{"formula": "the gas-phase protolysis TaH3Cp2 + HI → TaH2Cp2I + H2", "xc": "transition-state theory with Eckart tunneling on ωB97M-V//ωB97X-D3(BJ)", "remark": "this method missed its lab check on rates", "base-10 logarithm of the high-pressure-limit probability of reaction per collision at 100 °C": -9.8, "base-10 logarithm of the high-pressure-limit probability of reaction per collision at 200 °C": -8.4, "base-10 logarithm of the high-pressure-limit probability of reaction per collision at 300 °C": -7.4, "base-10 logarithm of the high-pressure-limit probability of reaction per collision at 400 °C": -6.7}
{"formula": "hexagonal gallium nitride", "case": "nearest-neighbor Ca_Ga–Si_Ga pair, charge +1, spin 1/2, about C1 symmetry, nucleus: Ga with 4 N at 1.92 to 1.98 Å, 1.98 Å from the atom with the most spin", "xc": "r2SCAN on HSE06 geometries", "CQ(⁶⁹Ga) [MHz]": 21.5, "N↑ − N↓ in the atom's Voronoi cell [electrons]": -0.006}
{"formula": "amorphous multicomponent oxide with In, Ga and Zn cations in a mole ratio of 1:3:6", "case": "Zn atom (with a share of the trapped electrons; neighbours O at 1.98 and 2.07 Å; H at 1.69 Å; nearest metal Ga at 2.58 Å; 1.67 Å from the defect) at an O vacancy with one H 2.9 Å away (charge -1; as H on metal; the missing O was bonded to 1 Ga and 3 Zn; the metals nearest to the vacant site are Zn at 1.7 Å, Ga at 1.7 Å, Zn at 1.7 Å, Zn at 2.6 Å and Zn at 2.9 Å)", "xc": "DFT (r2SCAN)", "remark": "not checked against measurements; a learned potential made the glass; metals trap two of the electrons, and in HSE06 such forms are almost never as stable as charge +1; without the cell's charged background, about 0.2 eV higher per unit of positive charge; with the core hole its sign may differ", "initial-state Zn 1s core-level shift (CLS) from the mean Zn binding energy in the defect-free film [eV]": 0.97, "initial-state contribution to the Zn 1s binding energy shift, referenced to the same atom with no defect present [eV]": 0.69}
{"formula": "clean silicon (111) surface with its 2×2 adatom–rest-atom reconstruction", "case": "surface Si atom (bonded to 3 Si, and to C of the adsorbate; 1.1 Å below the adsorbate-free surface's top heavy atom) beside reacted AlMe3 (split into C2H6Al (on Si) and CH3 (on Si)), adsorbate coverage of 0.65 per nm²", "xc": "HSE06 ΔSCF on r2SCAN+rVV10 geometries", "remark": "its lab check passed, but had no case like this; the real surface's full reconstruction is left out; other products may be lower", "Si 2p3/2 binding energy (referenced to the vacuum level of the adsorbate-free surface, calibrated to one measured line) [eV]": 104.16, "binding energy offset of the silicon 2p3/2 photoemission peak from the substrate's own peak [eV]": 0.05}
{"formula": "anatase TiO2 co-doped with 1 Lu substituting for Ti and 1 interstitial H per 16 formula units", "case": "Pm-symmetry configuration, lowest in energy of those found, stress σ = 0", "xc": "DFT-PBEsol", "remark": "not checked against measurements", "frequency of the lowest optical mode at Γ in the 49-atom cell without LO-TO splitting [cm-1]": 59, "maximum optical phonon frequency at Γ (49-atom cell, LO–TO splitting neglected) [cm-1]": 3414}
{"formula": "zinc-blende boron nitride", "case": "Ag_i center, at the chemical-potential limit giving the lowest formation energy, Δμ(Ag) = 0 eV (elemental reference)", "xc": "r2SCAN with HSE06 band edges", "remark": "a lower state may be missing; not converged with the cell's size; an unsure finite-size correction; not checked against measurements", "defect formation energy of the +3 charge state for EF at the valence band edge [eV]": 15.60, "defect formation energy of the +2 charge state for EF at the valence band edge [eV]": 15.81, "defect formation energy of the -3 charge state for EF at the valence band edge [eV]": 34.63}
{"formula": "the reaction CH3CCH* → CH2CCH* + H* on Al/Cu-terminated θ-CuAl2(101)", "xc": "RPBE//rev-vdW-DF2", "remark": "not checked against measurements", "reaction energy for separately adsorbed reactants and products [eV]": 0.57}
{"formula": "acid dissociation [Sn(H3SiO4)(OH)3(H2O)2] ⇌ [Sn(H3SiO4)(OH)4(H2O)]⁻ + H⁺ in water", "case": "ligand, in any protonation state: silicate", "xc": "PBE0-D3(BJ)/SMD//B3LYP-D4 with no outer waters and a literature proton hydration energy", "remark": "the same calculation in ωB97M-V/SMD missed its lab check; the method's mean absolute error on like measurements is 4.1 log units", "acidity constant pK_a at 25 °C": 5.1}
{"formula": "non-crystalline SiBCN with 8 atom % H (represented by Si28B24N54C8H10)", "case": "reaction B-C + CH3OH → B-OCH3 + H-C of one molecule with one B-C bond, scission of one typical 1.6 Å bond, first shell of attacked B: 2 N + 1 C, of departing C: 4 B, B–C–B angles involving this bond 108°, 118° and 119°", "xc": "r2SCAN on r2SCAN+rVV10 geometries", "remark": "the same calculation in r2SCAN+rVV10 missed its lab check on reaction energies; the glass is a bond-switching model; this glass's gap and easiest reactions may be those of defects", "reaction energy relative to the gas-phase molecule and the pristine glass (negative = exothermic) [eV]": 1.10}
{"formula": "dissociation of adsorbed (CH3)2NNH2 into CH3N(CH2)NH2* and H* on Ir(111) bearing 1.9 hexafluoroacetylacetonate per nm²", "case": "1.61 nm² cell, hfac: hexafluoroacetylacetonate", "xc": "rev-vdW-DF2", "remark": "this method missed its lab check on clean surfaces' barriers; the clean surface's cell may differ in width", "coverage-induced shift of the transition-state energy from its clean-surface value, both relative to the gas phase [eV]": -0.28}
{"formula": "HfZrO4", "sg": "Pc", "case": "N on O's site, on the O site with 2 Hf + 1 Zr neighbours at a mean 2.11 Å, net spin 1 μB at charge +2 and 0 μB at charge +1, in a metastable form at charge +1", "xc": "hybrid DFT (HSE06)", "remark": "the host also self-traps holes; such barriers missed their lab check, and real ones can be far lower", "Eb,p (classical, CC diagram, q = +1 before capture) [eV]": 0.18, "hole capture barrier from Marcus theory (initial charge state +1) [eV]": 0.17}
{"formula": "bixbyite In2O3", "sg": "Ia-3", "case": "Ga on In's site next to N on O's site, charge +3, spin 1, on the In site with 6 O at a mean 2.19 Å, about C1 symmetry, nucleus: O with 1 Ga at 1.97 Å and 3 In at 2.19 to 2.24 Å, 2.99 Å from the atom with the most spin", "xc": "r2SCAN on HSE06 geometries", "remark": "the ground state is unsure; in a test radical the isotropic part was over 25% off the all-electron value", "¹⁷O hyperfine coupling (Axx + Ayy + Azz)/3 [MHz]": -4.64, "¹⁷O anisotropic HFCC A_aniso (A∥ = A_iso + 2A_aniso) [MHz]": -2.68}
{"formula": "regular Hf-O bond near the interface of an orthorhombic HfO2(100) film on amorphous SiO2", "case": "0.6 Å into the orthorhombic HfO2 from interface 1, total charge 0, reaction: Hf-O + H2O → Hf-OH + H-O", "xc": "DFT (r2SCAN)", "remark": "one path at one site in one model; a route with other bond changes is lower; not checked against measurements", "apparent activation energy relative to the separated neutral site and gas-phase H2O [eV]": 0.26}
{"formula": "amorphous multicomponent oxide with In, Ga and Zn cations in a mole ratio of 2:1:2", "case": "O atom (bonded to 1 In and 3 Zn; 3.81 Å from the defect) at interstitial H (charge +1; as a hydroxyl; nearest metals In at 2.6 Å, Zn at 2.7 Å, In at 2.7 Å, Ga at 2.7 Å and In at 3.0 Å)", "xc": "DFT (r2SCAN)", "remark": "not checked against measurements; a learned potential made the glass; without the cell's charged background, about 0.2 eV higher per unit of positive charge; with the core hole its sign may differ", "initial-state O 1s core-level shift (CLS) from the mean O binding energy in the defect-free film [eV]": -0.22, "initial-state contribution to the O 1s binding energy shift, referenced to the same atom with no defect present [eV]": 0.21}
{"formula": "hydroxylated monoclinic ZrO2(-111), with 4.5 bridging OH per nm²", "case": "C atom (bonded to H, 2 C and Co; one of 5 alike) of intact adsorbed CoCp(CO)2, coverage 0.75 per nm²", "xc": "HSE06 ΔSCF on r2SCAN+rVV10 geometries", "remark": "its lab check passed, but had no case like this", "C 1s binding energy (referenced to the vacuum level of the adsorbate-free surface, calibrated to one measured line) [eV]": 290.38}
{"formula": "amorphous multicomponent oxide with In, Ga and Zn cations in a mole ratio of 1:4:1", "case": "Zn atom (bonded to 5 O; 3.36 Å from the defect) at interstitial H (charge +1; as a hydroxyl; nearest metals Ga at 2.4 Å, Zn at 2.5 Å, In at 2.6 Å, In at 2.8 Å and Zn at 3.4 Å)", "xc": "DFT (r2SCAN)", "remark": "such values missed their lab check; a learned potential made the glass", "⁶⁷Zn quadrupole coupling C_Q (eQV_zz/h) [MHz]": 26.2, "quadrupolar asymmetry": 0.25}
{"formula": "aqueous Ge-Si scission with OH⁻ as the etching species (GeH(SiH3)F-SiH3 cluster for SiGe)", "case": "3 added explicit waters, c(etchant) = 1 mol/L, along the associative path", "xc": "ωB97M-V/SMD//B3LYP-D4", "remark": "this method missed its lab check; ωB97M-V's barriers for Ge and SiGe are far above those from measured etch rates", "overall free-energy barrier ΔG‡ (25 °C, largest climb from the reactants or any earlier minimum) [kJ mol⁻¹]": 110.9, "log10 of the Eyring rate constant per bond (s⁻¹) at 25 °C and 1 M etchant": -6.6, "log10 of the bimolecular Eyring rate constant per bond (L mol⁻¹ s⁻¹, 25 °C, dilute limit)": -4.7}
{"formula": "hydroxylated m-HfO2(-111) (2.3 terminal OH nm⁻², 2.3 bridging OH nm⁻²)", "case": "reaction O-H* + O-SiCl3* → (O)2SiCl2* + HCl (later ligand exchange; following O-H* + SiCl4 → O-SiCl3* + HCl; the grafted Si is bonded to two O of the surface), in-plane supercell area of 1.31 nm²", "xc": "transition-state theory on HSE06-D3(BJ)//r2SCAN+rVV10", "remark": "r2SCAN+rVV10 missed its lab check on barriers; other bonds change too; the forward barrier counts from a state in which a bond has already changed; the products lie above the transition state; the saddle may be that of another motion", "log10 k (s⁻¹) from an intermediate, T = 100 °C": -3.1, "log10 k (s⁻¹) from an intermediate, T = 200 °C": 0.5, "log10 k (s⁻¹) from an intermediate, T = 300 °C": 2.8, "log10 k (s⁻¹) from an intermediate, T = 400 °C": 4.5}
{"formula": "near-interface Si vacancy with added H at Si4O5N2 on Si(001)", "case": "3.4 Å from interface 1 on the Si side", "xc": "hybrid DFT (HSE06)", "remark": "one site in one model", "net spin magnetic moment in charge state -2 [Bohr magnetons]": 1, "nearest-neighbor distance of the H atom, to Si, charge state -2 [Å]": 1.497, "IAO charge of the H atom, charge state -2 [e]": -0.07, "maximum Hirshfeld spin moment on a single atom (Si), charge state -2 [Bohr magnetons]": 0.25}
{"formula": "tetragonal WSi2(110) ∥ 3C-SiC(111) (Si-terminated) coincidence interface with Mn on an Si site", "case": "Γ = 1/0.71 atoms/nm², 4:9 interface supercell, twisted by 0.2°, SiC lattice strained -1.7% and -2.5%", "xc": "DFT (r2SCAN)", "remark": "not checked against measurements; an idealized interface, with no sites tried inside the SiC", "energy of the solute at its most stable segregation site minus that on a substitutional site in bulk WSi2 [eV]": -0.93}
{"formula": "α-cristobalite SiO2(101) surface with 4.9 single silanol groups per nm²", "case": "band of the O-H stretch of hydrogen-bonded OH bonded to Si (mixed with the O-H stretch of weakly hydrogen-bonded OH bonded to Hf and Si; one mode per cell) at the reacting site after the step O-HfCl3* + Me2NNH2 → O-HfCl2(NHNMe2)* + HCl (earlier: HfCl4 binds at O-H and loses Cl as HCl), in-plane cell area of 1.6 nm²", "xc": "DFT-PBEsol", "remark": "the product may have lower forms", "average length of the bonds undergoing the stretching vibration [Å]": 0.986}
{"formula": "zinc-blende GaP", "sg": "F-43m", "case": "Zn on Ga's site next to Zn on Ga's site, charge -1, spin 1/2, about C2v symmetry, nucleus: Zn with 4 P at 2.35 to 2.39 Å, part of the defect, 2.39 Å from the atom with the most spin, mean of 2 alike", "xc": "r2SCAN on HSE06 geometries", "remark": "probably depends on the cell's size", "⁶⁷Zn quadrupolar coupling constant CQ [MHz]": 9.44, "N↑ − N↓ in the atom's Voronoi cell [electrons]": 0.031}
{"formula": "sapphire (alumina)", "case": "Ir_Al center, charge +3, spin 3/2, about C3 symmetry, nucleus: Al with 6 O at 1.78 to 2.12 Å, 2.92 Å from the atom with the most spin, mean of 3 alike", "xc": "PBEsol on HSE06 geometries", "²⁷Al nuclear quadrupole coupling constant (NQCC) [MHz]": -4.18, "N↑ − N↓ in the atom's Voronoi cell [electrons]": 0.005}
{"formula": "an N vacancy near the interface of HfO2 on GaN(0001)", "case": "1.5 Å into the GaN from interface 1, the Ga face, (0001), of GaN against HfO2, at a site bonded to 4 Ga, Fermi level at the VBM of GaN, against N2 molecules", "xc": "hybrid DFT (HSE06)", "remark": "one site in one model; the defect moves or rebonds away from this site; includes a wider rearrangement of the stack; not checked against measurements", "formation energy of the +2 charge state [eV]": -2.28, "formation energy of the +1 charge state [eV]": -0.82}
{"formula": "Ni2Si (dinickel silicide)", "sg": "Pnma, orthorhombic", "case": "scandium diffusion via vacancies, at a Ni lattice site with a paired Ni vacancy, cell axes ordered b < a < c", "xc": "DFT (r2SCAN)", "Bader charge of Sc in the lowest-energy configuration [e]": 1.52, "magnetic moment of the scandium atom in the minimum-energy configuration [Bohr magnetons]": 0, "relaxation volume in the lowest-energy state [Å^3]": 6.1, "nearest scandium-nickel separation in the lowest-energy state [Å]": 2.59, "nearest scandium-silicon separation in the lowest-energy state [Å]": 2.61}
{"formula": "cubic Y2O3", "sg": "Ia-3", "case": "vacancy of O next to a vacancy of Y, charge -2, spin 1/2, on the Y site with 6 O at a mean 2.28 Å, about C1 symmetry", "xc": "r2SCAN on HSE06 geometries", "total oxygen spin population [electrons]": 0.29, "total yttrium spin population [electrons]": 0.70}
{"formula": "vanadium-doped R3m InGaZnO4 with a dopant concentration of 1.4×10²¹ cm⁻³ (11.1% of the gallium sites)", "case": "non-SOC calculation, crystal with distinct Ga and Zn layers, ordered array of charge-neutral dopants, local symmetry Cs, undoped lattice constants from r2SCAN", "xc": "LAK on r2SCAN geometries", "remark": "not checked against measurements; another form is close in energy, and other methods may prefer it", "average energy of the lowest minority-spin V d-like level in the conduction band referenced to the VBM [eV]": 4.60, "onset of the lowest minority-spin V d-derived states in the conduction band above the VBM [eV]": 4.41, "top of the lowest V d level for minority spin inside the conduction band, VBM-referenced [eV]": 4.66, "filling fraction of the lowest-lying minority-spin V d state in the conduction band [%]": 0.0, "localization on V of the lowest minority-spin V d level in the CB [%]": 70}
{"formula": "aqueous-phase reaction between HF and Si(OH)2(OSiH3)(CH2NH2) forming SiF(OH)2(CH2NH2) and SiH3(OH)", "case": "undissociated solutes at 1 mol L⁻¹ in pure water, no explicit solvent molecules", "xc": "LC-ωPBE-D3(BJ)/SMD//B3LYP-D4", "remark": "checked against only a few measurements; the continuum hydrates HF too weakly", "reaction Gibbs energy ΔrG at 25 °C [kJ mol⁻¹]": -28.0}
{"formula": "the aqueous cleavage of the B-N bond of B(NH2)2-NHB(NH2)2 (a cluster model of boron nitride) by OH⁻", "case": "3 further explicit waters, etchant at 1 mol/L, associative path", "xc": "ωB97M-V/SMD//B3LYP-D4", "remark": "this method missed its lab check", "electronic complexation energy (reactant complex minus separated reactants) [kJ mol⁻¹]": -41.3, "ΔE_elec of TS1 (B-O formation) vs. separated reactants [kJ mol⁻¹]": 20.0, "electronic energy ΔE of the first intermediate (an adduct) with the separated reactants as zero [kJ mol⁻¹]": -21.7, "ΔE(TS2, H transfer) relative to separated reactants [kJ mol⁻¹]": 6.8, "electronic energy ΔE of intermediate 2 (adduct) referenced to the free reactants [kJ mol⁻¹]": -16.8, "E_elec(TS3, B–N cleavage) − ΣE_elec(isolated reactants) [kJ mol⁻¹]": -1.8}
{"formula": "Ge(110), with one H on each top Ge atom", "case": "etch step (*Ge)(*GeH)2GeBr + H2O(g) → (*Ge)(*GeH)GeBr(OH) + *GeH2 (H2O breaking the Ge-Ge chain bond), 1.36 nm² cell", "xc": "transition-state theory on rev-vdW-DF2//r2SCAN+rVV10", "remark": "r2SCAN+rVV10 missed its lab check on barriers", "log10(r/s⁻¹) for barrier crossing per vacant site from the gas at 1 Torr and 25 °C": -34.4, "log10(r/s⁻¹) for barrier crossing per vacant site from the gas at 1 Torr and 250 °C": -18.6, "log10(r/s⁻¹) for barrier crossing per vacant site from the gas at 1 Torr and 600 °C": -10.0, "log10 of the elementary-step rate constant in s⁻¹ from the adsorbed state at T = 25 °C": -28.8, "log10 of the elementary-step rate constant in s⁻¹ from the adsorbed state at T = 250 °C": -11.9}
{"formula": "bare (111)-oriented platinum surface", "case": "ordered monolayer of the alcohol C8H18O (R-OH → RO* + ½ H2, R = octyl)", "xc": "BEEF-vdW on rev-vdW-DF2 geometries", "remark": "not checked against measurements; a small difference, which magnifies errors", "reaction energy ΔEr per molecule inserted into the monolayer (from 3.75 to 4.28 molecules/nm², negative if downhill) [eV]": 0.8, "reaction energy ΔEr per molecule inserted into the monolayer (from 4.28 to 5.00 molecules/nm², negative if downhill) [eV]": 0.6}
{"formula": "β-Si3N4(0001) with 6.0 × 10¹⁴ F/cm² and 6.0 × 10¹⁴ NH/cm²", "case": "etch step (*N)SiF3 + H(g) → *NH + SiF3(g) (H• breaking the last Si-N back bond, from the N side; once the site has reacted with 2 HF), simulation cell of 1.50 nm²", "xc": "r2SCAN+rVV10", "bond length d_N–H in the product for the bond formed in the reaction [Å]": 1.01}